Task: estimate the r2SCAN meta-GGA result for Si in an interstitial position in cubic ordered AlSb0.125As0.875 in F-43m (chemically ordered alloy) (remark: the spin is unsure; a lower state may be missing).
Answer: number of unpaired electrons (q = +2) 0.0, number of unpaired electrons (q = +1) 1, number of unpaired electrons (q = 0) 0.0 and Si local moment for q = +1 (PAW sphere) 0.14 Bohr magnetons

Q: What does r2SCAN meta-GGA give for Pd in an interstitial position in tetragonal germanium(IV) oxide (remark: the spin is unsure; a lower state may be missing)?
A: The number of unpaired electrons (q = +4) is 0.0, the number of unpaired electrons (q = +3) is 1, the number of unpaired electrons (q = +2) is 0.0, the number of unpaired electrons (q = +1) is 1, the number of unpaired electrons (q = 0) is 0.0 and the Pd local moment for q = +3 (PAW sphere) is 0.57 Bohr magnetons.

Task: estimate the r2SCAN meta-GGA result for Re substituting for Al in cubic ordered Ga0.25Al0.75P in P-43m (chemically ordered alloy) (remark: the spin is unsure).
Answer: number of unpaired electrons (q = +2) 2, number of unpaired electrons (q = +1) 1, number of unpaired electrons (q = 0) 0.0, number of unpaired electrons (q = -1) 1, Re local moment for q = +2 (PAW sphere) 1.35 Bohr magnetons and Re local moment for q = +1 (PAW sphere) 0.72 Bohr magnetons

Q: What does r2SCAN meta-GGA give for Mn substituting for Pb in tetragonal lead(II) titanate?
A: The number of unpaired electrons (q = +1) is 4, the number of unpaired electrons (q = 0) is 3 and the Mn local moment for q = +1 (PAW sphere) is 3.63 Bohr magnetons.

Task: estimate the r²SCAN+rVV10 result for N substituting for S in stibnite (diantimony trisulfide) (at the 4c position, 3 × Sb at ⟨d⟩ = 2.75 Å).
Answer: number of unpaired electrons (q = +4) 1 and N local moment for q = +4 (PAW sphere) 0.16 Bohr magnetons

Q: What does r2SCAN meta-GGA give for C substituting for Se in cubic ordered Mg0.25Zn0.75Se in P-43m (chemically ordered alloy) (remark: the spin is unsure)?
A: The number of unpaired electrons (q = +3) is 1, the number of unpaired electrons (q = +1) is 1, the number of unpaired electrons (q = 0) is 2, the number of unpaired electrons (q = -1) is 1, the number of unpaired electrons (q = -2) is 0.0 and the C local moment for q = +3 (PAW sphere) is 0.41 Bohr magnetons.

Q: What does r²SCAN+rVV10 give for vanadium substituting for As in monoclinic diarsenic triselenide in C2/m (at the 4i position with 6 Se nearest neighbours at 2.68 Å on average)?
A: The number of unpaired electrons (q = +1) is 1, the number of unpaired electrons (q = 0) is 2, the number of unpaired electrons (q = -1) is 3, the number of unpaired electrons (q = -2) is 2, the number of unpaired electrons (q = -3) is 3 and the V local moment for q = +1 (PAW sphere) is 1.63 Bohr magnetons.

Q: What does r2SCAN meta-GGA give for F in an interstitial position in ordered Hf0.5Zr0.5O2 in P-1 (chemically ordered alloy) (remark: a lower state may be missing; the spin is unsure; the guest may have taken a host atom's site)?
A: The number of unpaired electrons (q = +3) is 0.0, the number of unpaired electrons (q = +2) is 1, the number of unpaired electrons (q = +1) is 0.0 and the F local moment for q = +2 (PAW sphere) is 0.00 Bohr magnetons.